CuAl2SnSiAs5 (Cm) was studied in r2SCAN, where its average volume per atom equals 22.9 Å³ per atom.
Within r²SCAN+rVV10, Be6HgH12 (R-3) is found to have a ΔH_f of -0.05 eV atom⁻¹.
Within r2SCAN, AlBF6 (Fm-3m) is found to have a bulk elastic modulus of 162 GPa.
Cs12Ag5BiCuV5Te24 (F222) was studied in r²SCAN+rVV10, where its bulk elastic modulus equals 16 GPa.
Within r2SCAN, a Nb7MoCo8Sn8(3 3 1) slab (F-43m) (spin polarization neglected) is found to have a surface energy σ of 2.17 J/m^2.
Within r²SCAN+rVV10, Ag12Cd5AlSn5MoTe12Se12 (C2) is found to have a maximum on-site magnetic moment of 1.84 μ_B and a magnetisation μ_0M of 0.02 T.
Within r²SCAN+rVV10 with independent particles and HSE06's gap, TiSn5O12 (P2/c) (gap: HSE06, wavelength: 589, thickness: 500) is found to have a variation of the optical absorption onset with polarisation of 0.46 eV, an absorption coefficient at 589 nm of 0.00 per μm, a maximum theoretical power conversion efficiency (PCE) of a solar absorber layer 500 nm thick of 0.0 %, an ion-clamped dielectric constant within the independent-particle approximation (IPA) of 4.10 and an Abbe no. of 29.4.
Within r2SCAN, ZrCoGe (Pnma) (elements: metals) is found to have a minimum site-exchange energy of two unlike atoms of 2.53 eV.